Calculated properties

langasite-type Sr₃Ga₃NbSi₂O₁₄ / r2SCAN / static dielectric constant 14.4; vs experimental value: static permittivity 12.4 (langasite type, single crystal, along a, 298 K)
Ba₆PtRu₂O₁₂Cl₂ in No. 164 / r²SCAN and HSE06 / static dielectric constant 14.0
Sr₃Fe₃N₅ in No. 2 / r²SCAN and HSE06 / static dielectric constant 18.2
Ca(VO)₂(PO₄)₂ in No. 43 / r²SCAN+U and HSE06 / static dielectric constant 12.2